Simulation summary

Q: What does DFT-HSE06 give for the hexagonal IrB3 (11-20) surface (P-6m2) (8.7 Å film)?
A: The work function is 5.60 eV.

Task: estimate the DFT-HSE06 result for the point defect Zr_{Au}^{0} (next to 5 Au and 5 Zr) in tetragonal Zr2PdAu3 (P4mm) (24-atom cell).
Answer: density of states within about 0.4 eV of the Fermi level 0.494 states/eV per atom

Task: estimate the PBEsol+DMFT result for Nb-site vanadium in cubic NbMnFeAl (F-43m) (1 in 8).
Answer: largest lasting moment of a d shell in the paramagnet 1.501 μB and largest instantaneous moment of a d shell 2.406 μB

Task: estimate the r2SCAN+SOC result for the rhombohedral Ga4N3P (11-20) surface (R3m) (6.7 Å film).
Answer: ionization potential 5.35 eV

Task: estimate the DFT-HSE06 result for the point defect V_{Al}^{0} (site 3 of 3) in rhombohedral Ca2YAl9 (R-3m) (48-atom cell, from the pure elements) (remark: doubtful: it includes the strain energy of another functional's geometry).
Answer: formation energy 1.01 eV

Task: estimate the r2SCAN+rVV10 result for the (110) surface of CoPt2Ni (Pmm2) (4.3 Å film) (remark: doubtful: it includes the strain energy of another functional's geometry).
Answer: surface energy 2.16 J/m²

Q: What does DFT-PBEsol give for MgZn3SeTe3 (Cm)?
A: The hole mass (harmonic mean over directions) is 0.252 m_e, the shear modulus (Hill average) is 19.74 GPa, the Young's modulus (Hill average) is 52.10 GPa, the Poisson's ratio (Hill average) is 0.320 and the longitudinal speed of sound in a polycrystal is 3.813 km/s.

Q: What does DFT-r2SCAN give for tetragonal Ni4Cu4Zn (I4/mmm)?
A: The volume is 11.1 Å³ per atom.

Q: What does WC give for the (100) surface of InGa2P3 (C2) (17.7 Å film)?
A: The calculated smallest direct gap is 1.186 eV.

Q: What does DFT (LDA) give for the orthorhombic U2TlSe6 (100) surface (Immm) (7.8 Å film)?
A: The density of states within about 0.2 eV of the Fermi level is 1.938 states/eV per atom, the spin polarisation near the Fermi level is 93.22 % and the largest spin moment on one atom is 2.074 μB.

Q: What does DFT-HSE06 give for the hexagonal Pt2SnBi (11-20) surface (P-6m2) (4.2 Å film)?
A: The calculated band gap is 0.00 eV.

Task: estimate the BEEF-vdW result for the point defect O_{i}^{0} in monoclinic tantalum diarsenide (C2/m) (36-atom cell, As-rich) (remark: doubtful: it includes the strain energy of another functional's geometry).
Answer: formation energy -0.63 eV

Q: What does DFT-HSE06 give for the (010) surface of Co2Pt2NiAl (C2/m) (7.4 Å film)?
A: The calculated band gap is 0.00 eV.

Task: estimate the DFT-PBEsol result for Cu substituting for Pt (site 1 of 2) in RhPt3 (P4/mmm) (under +2.4% of biaxial strain in the (001) plane, 1 in 24).
Answer: substitution energy -0.09 eV

Task: estimate the DFT-PBEsol result for As substituting for N in Ti3GeN2 (P63/mmc) (1 in 16).
Answer: density of states within about 0.4 eV of the Fermi level 0.477 states/eV per atom

Task: estimate the WC result for trigonal Ag3Al2GaS6 (P31m).
Answer: calculated band gap 1.31 eV

Task: estimate the r2SCAN+rVV10 result for the point defect Br_{i}^{0} in tetragonal MoOBr4 (I4) (30-atom cell, from the pure elements).
Answer: formation energy 0.97 eV

Q: What does rev-vdW-DF2 give for monoclinic Pd5Au7 (C2/m) (remark: doubtful: it includes the strain energy of another functional's geometry)?
A: The formation energy is -0.06 eV per atom.

Task: estimate the r2SCAN+D3(BJ) result for the point defect Si_{V} (12-fold site) in tetragonal V5Se4 (I4/m) (10% Si).
Answer: density of states within about 0.4 eV of the Fermi level 0.576 states/eV per atom

Task: estimate the r2SCAN+SOC result for the point defect C_{i}^{0} in tetragonal Hf12ZrAl3 (P4/mmm) (32-atom cell).
Answer: density of states within about 0.4 eV of the Fermi level 0.889 states/eV per atom

Q: What does DFT-PBEsol give for orthorhombic CoCrAs2 (Pmn2_1)?
A: The lowest optical phonon at the zone centre (negative if imaginary) is 113.1 cm⁻¹.

Q: What does HSE12s give for the orthorhombic BaMg5Pt2 (010) surface (Immm) (8.2 Å film) (remark: doubtful: it includes the strain energy of another functional's geometry)?
A: The surface energy is 0.72 J/m².

Q: What does DFT-r2SCAN give for the point defect Cl_{O} in cubic CaCo3V4O12 (Im-3) (1 in 24)?
A: The mean distance from the doped site to its 3 nearest neighbours is 2.240 Å and the change in volume per atom is 3.059 %.

Q: What does r2SCAN+D3(BJ) give for a sheet of monoclinic InGa2TeSe2 (Cm) (2 layers)?
A: The mean electron effective mass is 0.17 electron masses.